CdZn2SeTe2 (space group Cm) / r2SCAN+rVV10 (remark: doubtful: it includes the strain energy of another functional's geometry) / formation enthalpy: -0.59 eV/atom